Task: estimate the PBEsol on HSE06 geometries result for Cl incorporated on the O sublattice neighboring Ga incorporated on the Zr sublattice in m-ZrO$_2$ (charge -1, spin 1/2, on the O site with 3 Zr at a mean 2.09 Å, about C1 symmetry, nucleus: Zr with 7 O at 2.05 to 2.30 Å, 5.64 Å from the atom with the most spin) (remark: not checked against measurements; this charge is never the stable one).
Answer: ⁹¹Zr quadrupole coupling constant C$_Q$ -25.3 MHz

Task: estimate the DD-PBE0 on HSE06 geometries result for Al incorporated on the Zr sublattice neighboring W incorporated on the Hf sublattice in ordered Hf$_{0.5}$Zr$_{0.5}$O$_2$ (Pc) (polar orthorhombic phase, Hf and Zr in alternate (001) planes, charge 0, spin 1/2, about C1 symmetry, nucleus: Zr with 7 O at 2.03 to 2.31 Å, 3.45 Å from the atom with the most spin) (remark: not checked against measurements).
Answer: ⁹¹Zr quadrupole coupling constant C$_Q$ 20.0 MHz